{"formula": "initially bare diamond(100), with symmetric dimers (2×1), after adsorbing 1.0 HF per nm²", "case": "1.01 nm^2 surface supercell", "xc": "rev-vdW-DF2//r2SCAN+rVV10", "remark": "r2SCAN+rVV10 missed its lab check on level shifts; r2SCAN+rVV10's magnetism here may be an artefact", "ΔV_vac relative to the unmodified surface, referenced to the bulk-like potential in the slab interior [eV]": -0.07}
{"formula": "initially adsorbate-free anatase TiO2(001) with 3.1 × 10¹⁴ O atoms/cm² replaced, 2 Cl for each O", "case": "1.28 nm^2 surface supercell", "xc": "r2SCAN+rVV10", "remark": "a rebuilt layer, which a real surface needn't reach; the starting surface has a lower form", "ΔV_vac relative to the unmodified surface, referenced to the bulk-like potential in the slab interior [eV]": 1.29}
{"formula": "(11-20) face of 4H-SiC, initially bare, after uptake of 14.9 O per square nanometre", "case": "1.07 nm^2 surface supercell", "xc": "r2SCAN+rVV10", "remark": "a lower structure may exist; a rebuilt layer, which a real surface needn't reach; this method missed its lab check on level shifts", "ΔV_vac relative to the unmodified surface, referenced to the bulk-like potential in the slab interior [eV]": 0.82}
{"formula": "initially unpassivated, dimerized germanium (100) in the buckled p(2×2) structure, after adsorbing 9.4 iodine atoms per nm²", "case": "1.28 nm^2 surface supercell", "xc": "RPBE//r2SCAN+rVV10", "remark": "a rebuilt layer, which a real surface needn't reach; r2SCAN+rVV10 missed its lab check on level shifts", "ΔV_vac relative to the unmodified surface, referenced to the bulk-like potential in the slab interior [eV]": 1.02}
{"formula": "restructured amorphous Si3N4 surface with F and NH, at a HF coverage of 5.2 nm⁻²", "case": "1.16 nm^2 surface supercell", "xc": "RPBE//r2SCAN+rVV10", "remark": "a rebuilt layer, which a real surface needn't reach; one patch of a glass that a learned potential made", "ΔV_vac relative to the unmodified surface, referenced to the bulk-like potential in the slab interior [eV]": -1.31}